DFT results

Crystal & Symmetry & Case & Functional & Remark & Result \\
\hline
the Σ41 (540)[001] symmetric tilt grain boundary in CsCl-type RuAl & - & - & PBEsol + Landauer transport & the same calculation in r2SCAN missed its lab check on pure metals' clean boundaries; a lower structure may exist; may depend on the cell's size; its magnetic state is unsure & specific resistance (resistance × area) 0.543 fΩ m²; mean electron reflection probability 42.5 %; G/A (Landauer) 0.7838 ×10¹⁵ S/m² \\
interstitial H near the interfaces of the Si(001)/SiO$_2$/HfO$_2$ stack & - & depth 6.5 Å in Si at interface 1 (top (001) Si face against SiO$_2$), bonded to 2 Si in charge state +1 and to 1 Si in charge state -1 & DFT-r2SCAN & one site in one model; shallow levels aren't counted; its depth differs with its charge & q(E$_F$ = E$_{VBM}$), Si 1 e; stable defect charge at the n-type limit of the Si gap (E$_F$ = E$_{CBM}$) -1 e \\
wurtzite AlN with Hf on 4.17% of the cation sites and C on 4.17% of the anion sites & - & stress-free, one quasi-random Al46Hf2C2N46 cell, single domain & DFT (LDA) & not checked against measurements & elastic stiffness constant C$_{11}$ 381 GPa; elastic stiffness constant C$_{12}$ 150 GPa; elastic stiffness constant C$_{13}$ 115 GPa; elastic stiffness constant C$_{33}$ 340 GPa; elastic stiffness constant C$_{44}$ 116 GPa \\
5-atom Cu cluster on TiN(111), with a full layer of O in the places of the next N, and H on one O in three & - & before reaction with the surface & RPBE & the same calculation in r2SCAN+rVV10 missed its lab check; an idealized termination; the flat form isn't level & energy of the heaped or upright form less the flat-lying form -0.65 eV \\
polar orthorhombic (Pca21) Hf0.5Zr0.5O2 with Ce on 3.12% of the cation sites & - & stress-free, one quasi-random Zr16Hf15CeO64 cell, uniform polarization reversal with the polar and spacer layers swapping roles & DFT-PBEsol & not checked against measurements; another path to the same state is lower & ferroelectric switching barrier 92.7 meV per formula unit \\
the reaction 1/2 [Cu(Me-amd)]2(g) → Cu(s) + CH3CHNCH3(g) + HCN(g) + 1/2 H2(g) & - & Me-amd: N,N'-dimethylacetamidinate & ωB97M(2) with measured sublimation enthalpies & the same calculation in ωB97M-V missed its lab check & ΔH(298 K) of reaction 1.34 eV \\
surface reaction cyclo[CCCH$_2$CHCHCHCH$_2$CH](ads) → cyclo[CCCH$_2$CHCHCCH$_2$CH](ads) + H(ads) on Rh(211) & - & - & RPBE//rev-vdW-DF2 & not checked against measurements & energy change of the surface reaction, each species adsorbed on its own 0.77 eV \\
(Zr_WV_Se) pair in suspended monolayer 2H-WSe$_2$ & - & - & r²SCAN+rVV10 & - & stable defect charge q (E$_F$ = midgap) -1 e \\
Ce-doped t-ZrO$_2$ (P42/nmc, 18.8% Ce on cation sites) & - & stress-free, Zr$_{26}$Ce$_6$O$_{64}$ SQS supercell, one configuration & DFT-PBEsol & the same calculation in r2SCAN+rVV10 missed its lab check & total energy difference with respect to the polar Pca2_1 polymorph -10.8 meV per formula unit \\
α-quartz SiO2 & P3221 & Mg on Si's site, charge -1, spin 1/2, about C1 symmetry, nucleus: O with 1 Si at 1.65 Å and 1 Mg at 2.01 Å, with the most spin & r²SCAN on HSE06 geometries & HSE06, which gave the structure, may spread the hole too far & nuclear quadrupole coupling constant of ¹⁷O -9.78 MHz; atomic spin population (Voronoi partitioning) 0.616 electrons \\
trigonal Ta$_2$N & No. 162 & Li dopant on a Ta site (Li$_{\mathrm{Ta}}$), element-rich limits at μ$_i$ = μ$_i$(pure element) or where a vacancy formation energy reaches zero, other compounds neglected & optB86b-vdW on r²SCAN geometries & not checked against measurements & Li impurity formation energy in the Ta-rich limit, referenced to bulk Li 0.96 eV; Li impurity formation energy in the N-rich limit, referenced to bulk Li -0.58 eV \\
gas-phase protolysis Si(CH3)3(N(CH3)2) + N2H4 → Si(CH3)2(N(CH3)2)(NHNH2) + CH4 & - & - & CCSD(T)//ωB97X-D3(BJ) & - & H(products) − H(reactants) at 298 K -71.4 kJ/mol \\
gas-phase dissociative electron attachment e⁻ + Ru(MeCp)H → Ru(MeCp) + H⁻ & - & - & r²SCAN-D4//ωB97X-D3(BJ) & not checked against measurements & 0 K thermochemical threshold energy 2.60 eV \\
amorphous Si3N4 with 4.3 NH2 and 4.3 NH per nm² & - & HfCl4 adsorbed on a full inhibitor layer of benzotriazole (bound by benzotriazole + NH2* → C6H4N3* + NH3; 3.4 per nm²), 1.16 nm² cell & r²SCAN+rVV10 & not checked against measurements; one patch of a glass that a learned potential made; the slab has a lower form & non-dissociative adsorption energy (negative if bound) -0.66 eV \\
substrate-free alpha-Ga$_2$O$_3$ film (R$\bar{3}$c corundum) with (11$\bar{2}$0) orientation and 3 layers of cations & - & indices in the a, b, c = 5.0, 5.0, 13.4 Å setting, adsorbate-free & HSE06 on r²SCAN+rVV10 geometries & not checked against measurements; it may have no barrier to the lower form; only metastable; the k-mesh can miss a band edge & E$_{vac}$ − E$_{VBM}$ averaged over both surfaces 8.16 eV; average electron affinity (EA) of the top and bottom surfaces 4.92 eV; calculated electronic band gap (counting any surface states) 3.2 eV \\
gas-phase reaction CH3C(NH)NH2 → NH2CNH + CH3 & - & - & a collision-limit estimate on ωB97M-V//PBE0-D3(BJ) with Lindemann falloff & not checked against measurements & log10 of the upper limit to the rate constant in s⁻¹ at 300 °C in 100 Pa of N$_2$ -15.8 \\
amorphous InGaZnO4 & - & Zn atom (bonded to 4 O at 1.90 to 2.19 Å), defect-free, quenched sample 2 & LAK on r²SCAN geometries & such values missed their lab check; a learned potential made the glass & ⁶⁷Zn quadrupole coupling constant (C_Q) -32.1 MHz \\
Cl substituting for Ti at the (101) twin boundary in C54 TiSi2 & - & 2.49 solute atoms per nm², with a the shortest axis and c the longest & LAK + Landauer transport & the same calculation in r2SCAN missed its lab check on pure metals' clean boundaries; may not be converged & segregation-induced change in GB specific resistance 1.2 fΩ m²; specific resistance (resistance × area) 2.16 fΩ m²; mean electron reflection probability 58.3 %; G/A (Landauer) 0.2698 ×10¹⁵ S/m² \\
tetragonal TaPd & No. 129 & - & r²SCAN + Boltzmann transport with electron-phonon scattering & this method missed its lab check & phonon-limited electrical resistivity along a at 295 K 11.8 micro-ohm cm; ρ$_{ph}$ along the c axis at 295 K 24.9 micro-ohm cm; phonon-limited electrical resistivity at 295 K from the direction-averaged conductivity 14.3 micro-ohm cm; electron mean free path at 295 K, ρλ/ρ$_{ph}$ 8.39 nm \\
hexagonal YMgAg & No. 189 & structure optimized with r2SCAN & r²SCAN + spin-orbit coupling & - & resistivity–mean free path product for transport along a, constant-λ approximation 22.3 ×10⁻¹⁶ Ω m²; c-axis ρ₀λ figure of merit in the constant-mean-free-path approximation 9.05 ×10⁻¹⁶ Ω m²; ρ·λ (constant-MFP model, with ρ taken as 3/Tr σ) 15.0 ×10⁻¹⁶ Ω m² \\
CsCl-type LiPd & Pm-3m & - & PBEsol + Boltzmann transport with electron-phonon scattering & the same calculation in r2SCAN missed its lab check & intrinsic (phonon-limited) resistivity ρ at 295 K 3.33 micro-ohm cm; electron mean free path at 295 K, ρλ/ρ$_{ph}$ 27.1 nm \\
3C-SiC & - & In dopant on a C site (In$_{\mathrm{C}}$) & DD-RSH-CAM & this method missed its lab check on levels & zero-phonon line for hole capture in charge state -1 2.19 eV; reorganization energy for hole capture by the q = -1 defect 0.32 eV; average vibrational quantum for hole capture by a center of charge -1 73 meV; Huang–Rhys factor (lower bound) for hole capture in the -1 charge state 4.4; classical activation energy for non-radiative capture of a hole by the defect with charge -1 2.75 eV; emission maximum assuming radiative hole capture by a center of charge -1 1.87 eV \\
amorphous phase of In-Ga-Zn-O with 1:3:2 cation stoichiometry & - & O atom (bonded to 1 In and 2 Ga at 1.86 to 2.15 Å), pristine structure from quench run 1 & LAK on r²SCAN geometries & such values missed their lab check; a learned potential made the glass & nuclear quadrupole coupling constant C_Q of ¹⁷O 5.43 MHz \\
the reaction SiCl2CH3* → SiClCH3* + Cl* on Si-terminated tetragonal WSi2(112) & - & - & r²SCAN+rVV10//rev-vdW-DF2 & the same calculation in rev-vdW-DF2 missed its lab check; no saddle, as the path falls straight to the products & maximum energy along the proposed reaction path, relative to the adsorbed reactant 0.21 eV \\
intermediate in the gas-phase addition of BH$_3$ to OsO$_4$ to form OsH(O)$_3$(BH$_2$O) & - & on the singlet surface, new bonds made with the old ones still present & PW6B95-D3(BJ)//ωB97X-D3(BJ) & not checked against measurements & ΔH_298 with respect to the isolated reactants -43.0 kJ/mol \\
elementary step NCCN* → 2CN* on the Ir(111) surface & - & - & harmonic transition-state theory on optB88-vdW//rev-vdW-DF2 & the same calculation in rev-vdW-DF2 missed its lab check on barriers & log10 of the forward rate coefficient in s⁻¹ at 200 °C 4.2; log10 of the forward rate coefficient in s⁻¹ at 300 °C 5.7; log10 of the forward rate coefficient in s⁻¹ at 400 °C 6.8; log10 of the site-normalized backward rate constant in s⁻¹ at unit coverages, 300 °C 0.7 \\
niobium–technetium neutral-atom pair in isolation & - & lowest state identified, atoms colliding head-on, vs. initial relative kinetic energy & scalar-relativistic MP2 & not checked against measurements; less sure, as one determinant describes the pair poorly & r$_{min}$ at 30 eV 1.297 Å; r$_{min}$ at 100 eV 1.102 Å \\
thermal ALD of Ru on Ru(10-15) from Ru(tmm)(CO)3, then O3, then H2 & - & doses: 10 Pa for 2 s then 100 Pa for 10 s then 100 Pa for 10 s, with 5 s purges, tmm: trimethylenemethane & a mean-field microkinetic model on RPBE//rev-vdW-DF2 (worse than guessing on published processes) & this model missed its lab check; every site acts as a step edge in the model; the precursor already loosens a ligand as it lands; the model has no sink for the precursor's carbon, so any that stays limits growth; no growth of Ru; that may be false, as this functional puts deposition too far uphill; not yet steady & net Ru growth per cycle at 100 °C 0.035 atoms/nm² \\
reaction AlH(iPr-amd)* → AlH* + iPr-amd* on Al/Co-terminated CoAl(110) & - & iPr-amd: N,N'-diisopropylacetamidinate & harmonic transition-state theory on r²SCAN+rVV10//rev-vdW-DF2 & the same calculation in rev-vdW-DF2 missed its lab check on barriers; a much lower path may exist; DFT didn't follow the whole path; the slab's lower magnetic state isn't used & log10 of the forward rate coefficient in s⁻¹ at 200 °C -16.2; log10 of the forward rate coefficient in s⁻¹ at 300 °C -11.6; log10 of the forward rate coefficient in s⁻¹ at 400 °C -8.4; log10 of the site-normalized backward rate constant in s⁻¹ at unit coverages, 300 °C 0.7 \\
otherwise H-terminated Si(110) & - & reaction SnCl2(g) → SnCl2* (addition to dangling bonds; the Sn atom bridges the two sites) at two bonded surface atoms (bare Si and bare Si), 1.25 nm² surface cell & r²SCAN+rVV10 & this method missed its lab check on barriers; a barrierless path may exist; a lower path may exist & energy barrier measured from the adsorbed state 0.19 eV; TS energy vs. separated reactants -0.89 eV; reverse barrier height E$_b$,rev 0.40 eV \\
clean GaN(0001) with a 2×2 Ga-adatom reconstruction & - & neutral Zn atom on Ga's site, 1.05 nm² surface cell & rev-vdW-DF2//r²SCAN+rVV10 & r2SCAN+rVV10 missed its lab check; the polar slab has an unscreened field & segregation energy from the fifth atomic layer to an adatom's place (negative if favourable) -0.58 eV; segregation energy from the fifth atomic layer to the top atomic layer (a site that bears an adatom) (negative if favourable) -0.59 eV; segregation energy from the fifth atomic layer to the top atomic layer (a threefold site) (negative if favourable) -0.70 eV; seg. energy (5th → 3rd atomic plane, negative if the 3rd is preferred) -0.24 eV \\
perovskite CaHfO3 & - & (111) film at 0% biaxial strain, space group P21/c, pseudocubic axes a ≤ b ≤ c & DFT (LDA) & the same calculation in PBEsol on the r2SCAN+rVV10 structure missed its lab check & optical relative permittivity parallel to a 4.41; high-frequency relative permittivity ε$_∞$ in the b direction 4.50; electronic (ion-clamped) permittivity along c 4.50 \\